Relaxed structures from a DFT study of interstitial H near the interface of monoclinic ZrO2(001) on amorphous SiO2

They can include metastable forms and reference structures, such as a clean host or a free molecule. Learned potentials proposed many of the starting structures, and made any amorphous part.

A periodic cell (HO178Si39Zr50, charge -1), relaxed in r2SCAN:
268
Lattice="11.5549 0 0 0.1303 11.6515 0 0 0 26.6745" pbc="T T T"
O 10.644 1.812 0.112
O 0.569 4.093 0.062
O 2.935 8.686 0.083
O 8.055 8.884 0.108
O 3.517 11.39 0.061
O 1.221 6.777 0.208
O 6.265 4.177 0.29
O 2.819 2.274 0.464
O 9.769 5.335 0.534
O 0.63 9.358 0.493
O 7.541 0.25 0.612
O 5.532 7.063 0.749
Zr 5.766 11.466 0.693
Zr 3.61 6.811 0.988
Zr 10.122 9.052 0.996
Zr 7.87 4.503 1.24
Zr 0.842 2.224 1.256
Zr 9.23 0.757 1.408
Zr 4.812 3.197 1.372
Zr 0.183 5.607 1.605
Zr 2.467 10.149 1.558
Zr 6.917 8.019 1.688
O 1.253 0.292 1.789
O 8.432 2.689 1.82
O 3.716 4.919 1.767
O 5.976 9.788 1.906
O 10.796 7.404 2.039
O 5.544 1.44 2.344
O 10.243 10.75 2.417
O 7.837 6.187 2.473
O 0.952 3.788 2.561
O 3.354 8.407 2.582
O 8.738 8.697 2.744
O 10.953 1.723 2.776
O 6.382 4.013 2.826
O 3.951 11.018 2.762
O 1.767 6.285 2.854
O 3.551 2.829 3.159
O 10.438 5.134 3.233
O 8.222 0.531 3.281
O 1.29 9.78 3.282
O 5.95 7.609 3.505
Zr 7.265 2.302 3.71
Zr 2.699 4.617 3.748
Zr 0.395 11.631 3.706
Zr 9.633 7.009 3.76
Zr 4.922 9.407 3.788
Zr 4.043 1.05 4
Zr 8.79 10.371 4.125
Zr 11.004 3.369 4.19
Zr 6.413 5.709 4.196
Zr 1.84 7.976 4.178
O 2.003 0.726 4.436
O 4.412 5.354 4.536
O 6.765 10.072 4.491
O 8.995 3.002 4.551
O 11.376 7.559 4.642
O 5.938 1.313 5.022
O 1.356 3.66 5.125
O 8.32 5.976 5.13
O 10.673 10.632 5.086
O 3.71 8.31 5.193
O 11.319 1.468 5.405
O 6.738 3.795 5.386
O 9.095 8.447 5.421
O 4.466 10.801 5.378
O 2.155 6.109 5.496
O 3.643 2.135 5.786
O 8.39 11.422 5.933
O 10.626 4.456 5.964
O 1.413 9.061 5.96
O 6.044 6.635 6.084
Zr 1.679 1.724 6.348
Zr 6.383 11.045 6.336
Zr 8.609 4.063 6.394
Zr 10.991 8.669 6.436
Zr 4.008 6.346 6.489
Zr 5.388 2.742 6.684
Zr 10.024 0.407 6.776
Zr 7.801 7.405 6.818
Zr 3.169 9.716 6.803
Zr 0.838 5.069 6.867
O 6.829 9.207 7.136
O 2.235 11.538 7.126
O 9.145 2.273 7.229
O 4.481 4.532 7.224
O 11.535 6.931 7.365
O 6.32 1.069 7.668
O 1.658 3.335 7.74
O 11.004 10.355 7.716
O 8.673 5.7 7.782
O 4.056 8.003 7.812
O 0.125 1.235 8.048
O 7.115 3.633 8.009
O 4.878 10.61 7.986
O 9.485 8.238 8.105
O 2.532 5.872 8.183
O 4.193 2.3 8.316
O 8.875 0.067 8.553
O 11.195 4.698 8.625
O 2.065 9.363 8.603
O 6.77 7.114 8.71
Zr 7.963 1.889 8.983
Zr 5.759 8.883 8.994
Zr 1.163 11.225 9.024
Zr 3.474 4.058 9.15
Zr 10.354 6.546 9.158
Zr 4.762 0.609 9.332
Zr 0.108 2.876 9.426
Zr 7.213 5.247 9.426
Zr 9.488 9.935 9.438
Zr 2.522 7.549 9.523
O 2.79 0.38 9.725
O 7.493 9.617 9.795
O 5.191 5.065 9.852
O 9.682 2.348 10.015
O 0.57 6.965 10.129
O 6.594 0.922 10.339
O 1.88 3.324 10.331
O 11.382 10.24 10.291
O 9.04 5.428 10.419
O 4.452 7.821 10.431
O 7.348 3.368 10.576
O 5.218 10.22 10.569
O 0.587 1.028 10.697
O 4.288 2.612 10.712
O 9.815 8.002 10.819
O 2.946 5.642 10.863
O 2.107 8.827 11.189
O 9.058 11.081 11.216
H 4.498 0.56 11.261
O 11.189 3.964 11.259
O 6.838 6.26 11.519
Zr 2.702 1.335 11.628
Zr 4.856 6.079 11.62
Zr 9.158 3.627 11.666
Zr 7.114 10.58 11.686
Zr 0.126 8.351 11.841
Zr 10.758 0.065 11.937
Zr 5.916 2.28 11.887
Zr 1.341 4.742 11.96
Zr 3.86 9.544 11.967
O 2.846 11.155 12.327
Zr 8.5 7.144 12.459
O 7.617 8.884 12.485
O 5.002 4.188 12.716
O 1.46 6.928 12.768
O 11.066 9.946 12.786
O 9.575 1.716 12.888
O 2.502 3.197 12.85
O 7.145 0.659 12.969
O 7.485 3.088 13.097
O 3.993 7.684 13.076
O 9.318 4.981 13.157
O 5.409 10.515 13.184
O 4.506 1.437 13.287
O 10.545 7.094 13.287
O 0.551 0.725 13.389
Si 8.158 1.726 13.694
Si 3.713 3.904 13.675
O 0.364 4.772 13.683
Si 2.697 6.975 13.786
O 3.152 5.426 13.876
Si 10.582 5.578 14.002
Si 4.878 0.097 14.182
O 1.485 9.97 14.439
O 8.139 6.997 14.458
Si 0.721 11.437 14.668
O 3.995 3.283 15.105
O 3.81 11.156 15.081
O 2.307 7.593 15.229
O 10.777 11.114 15.249
O 8.114 1.719 15.326
O 5.895 0.503 15.375
O 10.401 5.341 15.601
Si 1.572 8.956 15.704
O 9.012 9.161 15.691
O 1.429 0.438 15.92
Si 8.302 7.701 15.879
O 11.595 8.756 16.176
Si 10.379 9.849 16.178
Si 6.795 1.464 16.281
Si 2.885 11.268 16.383
O 6.839 7.852 16.533
Si 4.57 3.602 16.568
O 6.011 2.851 16.669
O 4.618 5.213 16.752
O 2.451 9.75 16.826
Si 10.329 5.843 17.128
O 9.138 6.932 17.074
O 0.196 6.499 17.546
O 3.47 0.389 17.604
O 3.46 3.042 17.599
O 7.151 0.736 17.686
O 4.612 7.761 17.722
O 10.21 10.382 17.677
Si 6.128 8.353 17.872
O 6.375 9.938 17.947
Si 4.202 6.205 17.974
O 10.09 4.707 18.304
O 2.642 6.118 18.314
Si 3.061 1.726 18.431
O 1.486 1.664 18.763
Si 1.161 6.452 18.832
Si 7.02 11.185 18.754
O 5.07 5.655 19.228
Si 10.051 10.745 19.22
O 6.684 7.736 19.281
O 10.747 0.446 19.529
O 8.448 10.885 19.491
O 1.145 7.863 19.601
O 3.951 1.789 19.765
Si 10.796 4.427 19.768
O 0.61 5.296 19.823
Si 0.364 1.484 19.921
O 5.896 11.497 19.874
O 11.166 2.894 20.07
Si 6.183 6.434 20.096
O 10.733 9.58 20.128
O 7.431 5.466 20.373
O 1.774 10.223 20.497
Si 0.65 9.041 20.563
Si 4.796 0.809 20.723
O 9.846 4.862 21.006
O 1.149 0.995 21.277
O 5.476 6.811 21.516
O 5.838 1.716 21.554
Si 8.37 5.014 21.608
Si 2.183 11.325 21.633
O 3.786 11.647 21.581
O 5.265 4.208 22.054
O 0.57 8.542 22.108
O 7.783 3.587 22.18
Si 6.279 2.997 22.415
Si 5.083 5.713 22.639
O 8.349 6.191 22.744
O 1.74 10.673 23.073
O 3.593 5.835 23.189
Si 0.781 9.389 23.473
O 6.106 2.472 23.943
O 6.066 5.876 23.916
O 10.906 9.873 24.027
Si 7.476 6.626 24.059
O 7.227 8.197 24.314
O 10.239 0.672 24.401
O 1.743 4.681 24.429
O 11.374 2.962 24.485
O 3.585 1.416 24.623
Si 3.256 5.17 24.639
O 1.383 8.449 24.642
O 8.403 10.451 24.552
O 10.821 5.488 24.812
Si 4.855 2.418 24.949
Si 9.927 10.827 24.87
O 4.191 3.885 24.994
Si 0.361 4.349 25.13
Si 11.23 1.577 25.265
O 8.254 6.041 25.361
Si 7.393 9.453 25.352
O 1.171 0.995 25.673
O 3.498 6.215 25.791
Si 9.805 6.228 25.831
O 6.058 10.241 25.768
Si 2.797 1.056 26.004
O 10.256 7.74 26.058
Si 1.434 8.259 26.247
O 5.297 1.827 26.404
O 10.087 10.822 26.486

A periodic cell (HO178Si39Zr50, charge -1), relaxed in r2SCAN:
268
Lattice="11.5549 0 0 0.1303 11.6515 0 0 0 26.6745" pbc="T T T"
O 10.604 1.856 0.109
O 0.553 4.132 0.059
O 2.896 8.721 0.097
O 8.016 8.918 0.109
O 3.485 11.426 0.07
O 1.179 6.814 0.202
O 6.217 4.208 0.305
O 2.793 2.305 0.497
O 9.743 5.36 0.542
O 0.593 9.396 0.502
O 7.508 0.271 0.63
Zr 5.734 11.498 0.693
O 5.467 7.075 0.794
Zr 3.536 6.832 1.007
Zr 10.079 9.091 0.998
Zr 7.829 4.531 1.245
Zr 0.802 2.261 1.257
Zr 9.194 0.801 1.418
Zr 4.777 3.225 1.404
Zr 0.14 5.643 1.607
Zr 2.431 10.193 1.566
Zr 6.866 8.05 1.685
O 1.208 0.332 1.794
O 8.382 2.719 1.817
O 3.649 4.923 1.762
O 5.915 9.817 1.899
O 10.738 7.433 2.03
O 5.508 1.466 2.375
O 10.2 10.788 2.415
O 7.801 6.22 2.476
O 0.91 3.821 2.568
O 3.312 8.45 2.591
O 8.686 8.739 2.741
O 10.902 1.764 2.767
O 6.343 4.048 2.836
O 1.739 6.335 2.817
O 3.9 11.064 2.792
O 3.549 2.875 3.246
O 8.194 0.574 3.31
O 10.41 5.175 3.253
O 1.246 9.827 3.283
O 5.932 7.655 3.521
Zr 0.206 0.017 3.704
Zr 7.195 2.326 3.733
Zr 2.643 4.658 3.747
Zr 9.568 7.043 3.756
Zr 4.881 9.441 3.79
Zr 3.997 1.073 4.061
Zr 8.731 10.398 4.132
Zr 10.936 3.395 4.195
Zr 6.373 5.739 4.199
Zr 1.788 8.018 4.163
O 1.946 0.785 4.446
O 8.922 3.069 4.535
O 4.359 5.436 4.496
O 6.707 10.124 4.491
O 11.323 7.61 4.603
O 5.896 1.339 5.069
O 1.307 3.679 5.134
O 8.276 5.99 5.15
O 10.617 10.661 5.079
O 3.669 8.332 5.196
O 11.24 1.494 5.38
O 6.65 3.815 5.41
O 2.087 6.14 5.446
O 9.031 8.465 5.41
O 4.411 10.822 5.391
O 3.605 2.079 5.936
O 1.366 9.075 5.949
O 10.568 4.431 6.008
O 8.333 11.396 5.98
O 5.992 6.65 6.085
Zr 1.595 1.757 6.351
Zr 8.527 4.07 6.424
Zr 3.956 6.412 6.433
Zr 10.93 8.7 6.4
Zr 6.32 11.058 6.368
Zr 9.949 0.456 6.775
Zr 5.356 2.777 6.772
Zr 0.759 5.132 6.83
Zr 7.748 7.405 6.841
Zr 3.129 9.739 6.803
O 6.765 9.204 7.142
O 2.166 11.546 7.103
O 9.021 2.256 7.173
O 4.378 4.572 7.175
O 11.421 6.945 7.291
O 6.217 1.056 7.718
O 10.947 10.37 7.698
O 1.63 3.408 7.759
O 8.637 5.702 7.827
O 4.019 8.025 7.822
O 0.101 1.301 7.995
O 7.031 3.652 8.019
O 4.808 10.591 8.006
O 2.46 5.981 8.098
O 9.417 8.258 8.09
O 8.907 0.109 8.619
O 4.257 2.454 8.59
O 1.998 9.366 8.573
O 11.256 4.81 8.691
O 6.691 7.109 8.72
Zr 1.064 11.202 8.942
Zr 3.334 4.251 9.04
Zr 5.71 8.878 9.015
Zr 7.916 1.895 9.064
Zr 10.291 6.586 9.165
Zr 4.721 0.615 9.36
Zr 0.124 2.955 9.417
Zr 9.45 9.918 9.411
Zr 7.171 5.245 9.496
Zr 2.496 7.603 9.508
O 2.673 0.232 9.764
O 9.694 2.651 9.797
O 7.454 9.602 9.778
O 5.083 4.991 9.889
O 0.534 7.196 10.01
O 6.587 0.73 10.328
O 11.344 10.197 10.287
O 2.058 3.14 10.378
O 9.019 5.508 10.525
O 4.405 7.803 10.484
O 0.369 1.014 10.599
O 7.21 3.463 10.568
O 5.17 10.256 10.627
O 2.802 5.617 10.721
O 9.774 8.003 10.822
O 4.336 1.56 11.176
O 2.13 8.975 11.238
O 9.04 11.002 11.221
O 11.353 3.833 11.348
Zr 2.225 1.304 11.524
Zr 9.193 3.537 11.629
O 6.717 6.152 11.617
Zr 4.745 5.846 11.73
Zr 7.127 10.495 11.707
Zr 0.102 8.307 11.821
Zr 6.294 2.151 11.873
Zr 10.799 11.605 11.936
Zr 3.911 9.368 11.971
Zr 1.537 4.59 12.133
H 3.995 0.061 12.28
Zr 8.493 7.008 12.415
O 7.559 8.752 12.414
O 3.25 11.308 12.432
O 5.058 3.829 12.586
O 1.486 6.949 12.681
O 11.074 9.899 12.825
O 9.768 1.601 13.002
O 2.587 2.851 12.95
O 7.338 0.564 13.068
O 4.059 7.684 13.129
O 0.817 0.55 13.152
O 7.659 3.033 13.237
O 9.383 4.933 13.166
O 5.535 10.552 13.209
O 10.569 7.07 13.251
O 3.27 5.383 13.39
Si 4.072 3.015 13.607
O 4.85 1.515 13.728
O 0.451 4.804 13.749
Si 2.735 6.88 13.695
Si 8.341 1.661 13.785
Si 10.618 5.569 13.998
O 1.684 9.851 14.31
Si 5.289 11.642 14.385
O 8.191 6.999 14.451
Si 0.932 11.33 14.507
O 3.969 3.478 15.115
O 10.986 11.114 15.132
O 2.338 7.432 15.177
O 4.054 11.025 15.2
O 8.283 1.657 15.426
O 6.217 0.215 15.565
O 10.457 5.386 15.614
Si 1.659 8.84 15.606
O 9.101 9.219 15.596
O 1.637 0.375 15.73
Si 8.374 7.762 15.835
O 0.105 8.726 16.024
Si 10.493 9.87 16.064
Si 6.964 1.391 16.367
Si 2.987 11.163 16.38
O 6.926 7.963 16.517
O 6.051 2.737 16.556
Si 4.647 3.573 16.557
O 2.48 9.654 16.76
O 4.785 5.157 16.853
Si 10.381 5.912 17.131
O 9.211 7.025 17.053
O 3.554 2.952 17.569
O 0.24 6.571 17.584
O 10.344 10.431 17.562
O 3.458 0.284 17.653
O 4.689 7.737 17.7
O 7.256 0.793 17.846
Si 6.187 8.379 17.869
Si 4.275 6.188 18
O 6.383 9.974 18
O 10.119 4.774 18.307
O 2.697 6.075 18.26
Si 3.116 1.67 18.428
O 1.537 1.683 18.749
Si 1.241 6.44 18.838
Si 7.103 11.167 18.827
Si 10.162 10.708 19.13
O 5.073 5.702 19.32
O 6.739 7.749 19.276
O 8.563 10.779 19.448
O 10.817 0.421 19.499
O 4.027 1.722 19.746
O 1.322 7.822 19.66
Si 10.824 4.443 19.761
O 0.66 5.281 19.813
Si 0.404 1.492 19.895
O 11.175 2.892 20.02
O 10.864 9.521 19.986
O 6.027 11.474 19.999
Si 6.225 6.479 20.134
O 7.469 5.499 20.397
Si 0.752 9.028 20.545
O 1.856 10.23 20.505
Si 4.862 0.796 20.764
O 9.879 4.861 21.015
O 1.194 1.012 21.253
O 3.701 0.009 21.621
O 5.855 1.76 21.587
Si 8.405 5.036 21.63
O 5.537 6.87 21.561
Si 2.224 11.347 21.64
O 5.281 4.256 22.062
O 0.58 8.585 22.1
O 7.799 3.62 22.212
Si 6.288 3.045 22.444
Si 5.097 5.758 22.656
O 8.374 6.213 22.77
O 1.742 10.711 23.075
O 3.602 5.884 23.192
Si 0.77 9.434 23.468
O 6.072 5.897 23.94
O 6.092 2.526 23.973
O 10.889 9.921 24.005
Si 7.477 6.657 24.068
O 7.219 8.229 24.311
O 10.22 0.713 24.399
O 1.721 4.739 24.417
O 11.361 3.004 24.482
O 8.384 10.486 24.547
O 3.561 1.463 24.643
Si 3.238 5.221 24.639
O 1.355 8.496 24.647
O 10.795 5.524 24.819
Si 9.909 10.865 24.863
Si 4.832 2.467 24.969
O 4.161 3.929 24.999
Si 0.346 4.393 25.128
Si 11.203 1.622 25.267
Si 7.371 9.49 25.348
O 8.23 6.075 25.385
O 1.144 1.048 25.692
O 3.467 6.262 25.797
Si 9.783 6.262 25.843
O 6.035 10.28 25.761
Si 2.773 1.1 26.023
O 10.225 7.778 26.057
Si 1.395 8.301 26.251
O 5.265 1.865 26.424
O 10.061 10.857 26.479

A periodic cell (HO178Si39Zr50, net moment 1 μB), relaxed in r2SCAN:
268
Lattice="11.5549 0 0 0.1303 11.6515 0 0 0 26.6745" pbc="T T T"
O 0.55 4.125 0.043
O 10.594 1.857 0.094
O 2.898 8.715 0.074
O 8.022 8.919 0.101
O 3.477 11.421 0.051
O 1.183 6.807 0.198
O 6.212 4.202 0.301
O 2.792 2.301 0.485
O 9.745 5.355 0.539
O 0.595 9.389 0.482
O 7.502 0.282 0.601
Zr 5.732 11.495 0.665
O 5.486 7.082 0.751
Zr 3.558 6.833 0.973
Zr 10.085 9.086 0.98
Zr 0.797 2.259 1.233
Zr 7.828 4.53 1.233
Zr 9.19 0.795 1.391
Zr 4.769 3.221 1.382
Zr 2.429 10.188 1.536
Zr 0.143 5.638 1.587
Zr 6.875 8.048 1.666
O 1.202 0.325 1.776
O 8.383 2.719 1.813
O 3.66 4.935 1.763
O 5.931 9.819 1.895
O 10.747 7.432 2.029
O 5.505 1.47 2.36
O 10.198 10.787 2.404
O 7.802 6.218 2.47
O 0.912 3.819 2.553
O 3.31 8.448 2.568
O 8.692 8.731 2.736
O 10.902 1.762 2.753
O 6.346 4.048 2.835
O 1.73 6.327 2.82
O 3.902 11.062 2.762
O 3.543 2.873 3.225
O 10.403 5.167 3.24
O 8.175 0.561 3.277
O 1.244 9.821 3.264
O 5.912 7.64 3.49
Zr 0.212 0.012 3.676
Zr 7.2 2.322 3.711
Zr 2.648 4.658 3.729
Zr 9.575 7.036 3.742
Zr 4.877 9.436 3.758
Zr 4.001 1.071 4.025
Zr 1.783 8.015 4.137
Zr 8.735 10.398 4.104
Zr 10.94 3.393 4.169
Zr 6.371 5.744 4.184
O 1.95 0.787 4.426
O 8.928 3.052 4.54
O 4.364 5.419 4.509
O 6.715 10.086 4.498
O 11.323 7.597 4.608
O 5.892 1.34 5.047
O 1.302 3.676 5.123
O 8.275 5.988 5.147
O 10.617 10.651 5.062
O 3.66 8.331 5.174
O 11.242 1.485 5.368
O 6.663 3.821 5.418
O 2.09 6.131 5.446
O 9.038 8.459 5.42
O 4.415 10.823 5.354
O 3.606 2.097 5.912
O 1.359 9.075 5.927
O 8.335 11.437 5.931
O 10.57 4.445 5.984
O 5.997 6.688 6.071
Zr 1.598 1.755 6.324
Zr 6.327 11.054 6.33
Zr 8.542 4.096 6.393
Zr 3.954 6.42 6.423
Zr 10.94 8.688 6.396
Zr 9.968 0.424 6.731
Zr 5.341 2.787 6.737
Zr 0.775 5.111 6.817
Zr 7.753 7.415 6.833
Zr 3.124 9.747 6.765
O 2.158 11.552 7.075
O 9.059 2.271 7.191
O 4.423 4.601 7.195
O 6.813 9.228 7.182
O 11.423 6.922 7.299
O 6.236 1.079 7.69
O 1.644 3.395 7.75
O 10.939 10.378 7.679
O 8.629 5.711 7.826
O 4.018 8.044 7.802
O 4.818 10.612 7.938
O 0.093 1.297 7.996
O 7.072 3.659 8.041
O 2.464 5.967 8.094
O 9.434 8.248 8.117
O 8.832 0.068 8.547
O 1.986 9.383 8.53
O 4.273 2.472 8.559
O 11.205 4.738 8.669
O 6.677 7.082 8.724
Zr 1.083 11.209 8.935
Zr 7.962 1.898 8.951
Zr 3.346 4.261 9.039
Zr 5.684 8.889 9.009
Zr 10.319 6.567 9.144
Zr 4.717 0.618 9.308
Zr 0.157 2.918 9.417
Zr 9.43 9.93 9.41
Zr 7.142 5.261 9.483
Zr 2.51 7.648 9.51
O 2.699 0.283 9.703
O 9.708 2.428 9.949
O 5.148 4.912 9.948
O 7.439 9.528 9.86
O 0.522 7.149 10.006
O 6.639 0.843 10.312
O 11.316 10.195 10.252
O 2.014 3.213 10.357
O 4.442 7.768 10.44
O 9.008 5.443 10.509
O 5.104 10.419 10.489
O 0.443 0.987 10.615
O 7.403 3.322 10.589
O 2.865 5.64 10.711
O 9.751 7.948 10.868
O 4.344 1.66 11.11
O 2.116 8.919 11.167
O 9.012 11.028 11.195
O 11.323 3.91 11.319
Zr 2.321 1.198 11.602
O 6.761 6.216 11.614
Zr 7.013 10.617 11.592
Zr 9.288 3.617 11.659
Zr 4.748 5.983 11.725
Zr 6.153 2.252 11.844
Zr 0.14 8.327 11.804
Zr 10.798 11.625 11.899
Zr 3.922 9.532 11.957
Zr 1.568 4.626 12.087
Zr 8.584 6.954 12.418
O 3.099 11.249 12.416
O 5.028 3.885 12.598
O 7.71 8.873 12.647
O 1.488 6.933 12.654
O 11.063 9.914 12.774
O 7.224 0.719 12.94
O 9.679 1.664 12.907
O 2.553 2.909 12.916
O 7.67 3.126 13.12
O 4.034 7.751 13.088
O 0.688 0.62 13.221
O 9.442 5.003 13.161
O 5.527 10.597 13.182
O 10.612 7.108 13.318
O 3.296 5.433 13.373
H 7.344 8.875 13.54
Si 4.004 3.112 13.622
O 4.774 1.601 13.674
Si 8.267 1.737 13.721
O 0.486 4.793 13.729
Si 2.737 6.931 13.675
Si 10.702 5.604 14.032
Si 5.036 0.063 14.304
O 1.585 9.875 14.328
O 8.146 7 14.438
Si 0.825 11.348 14.536
O 3.885 3.522 15.137
O 3.93 11.124 15.122
O 10.87 11.085 15.124
O 2.305 7.464 15.151
O 8.193 1.701 15.346
O 6.129 0.258 15.469
O 10.486 5.362 15.621
Si 1.621 8.863 15.614
O 9.062 9.155 15.638
O 1.507 0.369 15.79
Si 8.348 7.695 15.868
O 11.635 8.731 16.077
Si 10.443 9.849 16.095
Si 6.885 1.399 16.311
Si 2.92 11.199 16.363
O 5.989 2.751 16.526
O 6.891 7.899 16.522
Si 4.594 3.601 16.571
O 2.486 9.667 16.742
O 4.764 5.18 16.859
O 9.172 6.932 17.062
Si 10.381 5.862 17.153
O 3.439 0.323 17.612
O 3.511 2.986 17.592
O 0.22 6.554 17.597
O 10.291 10.436 17.577
O 4.661 7.751 17.717
O 7.216 0.778 17.766
Si 6.167 8.37 17.873
Si 4.255 6.2 18.017
O 6.392 9.962 17.954
O 10.129 4.721 18.314
O 2.678 6.08 18.271
Si 3.082 1.683 18.428
O 1.506 1.671 18.751
Si 7.077 11.175 18.786
Si 1.224 6.436 18.854
Si 10.126 10.72 19.145
O 5.062 5.71 19.327
O 6.727 7.756 19.28
O 8.526 10.817 19.445
O 10.793 0.423 19.515
O 3.99 1.726 19.746
O 1.286 7.828 19.654
Si 10.825 4.425 19.784
O 0.653 5.276 19.829
Si 0.39 1.48 19.915
O 5.983 11.479 19.937
O 10.824 9.525 19.995
O 11.176 2.883 20.067
Si 6.221 6.481 20.138
O 7.466 5.501 20.392
Si 0.718 9.031 20.543
O 1.828 10.226 20.5
Si 4.84 0.792 20.744
O 9.872 4.864 21.02
O 1.188 1 21.265
O 5.847 1.747 21.561
Si 8.395 5.027 21.627
O 5.541 6.868 21.569
Si 2.217 11.332 21.639
O 3.824 11.643 21.608
O 5.279 4.248 22.05
O 0.553 8.578 22.095
O 7.792 3.604 22.194
Si 6.281 3.029 22.422
Si 5.094 5.746 22.651
O 8.361 6.194 22.776
O 1.743 10.691 23.075
O 3.594 5.87 23.176
Si 0.764 9.42 23.461
O 6.058 5.882 23.946
O 6.083 2.509 23.951
O 10.891 9.911 24.017
Si 7.464 6.639 24.071
O 7.215 8.215 24.31
O 10.212 0.707 24.387
O 1.714 4.728 24.402
O 11.347 3.001 24.464
O 8.38 10.479 24.538
O 3.552 1.455 24.625
Si 3.231 5.206 24.619
O 1.35 8.469 24.631
O 10.788 5.521 24.809
Si 4.825 2.456 24.947
Si 9.904 10.86 24.855
O 4.155 3.918 24.991
Si 0.338 4.387 25.11
Si 11.192 1.621 25.249
Si 7.37 9.479 25.335
O 8.219 6.064 25.394
O 1.135 1.056 25.687
O 3.461 6.247 25.78
Si 9.776 6.253 25.835
O 6.032 10.266 25.754
Si 2.766 1.097 26.005
O 10.222 7.767 26.056
Si 1.397 8.289 26.233
O 5.258 1.856 26.406
O 10.055 10.858 26.474
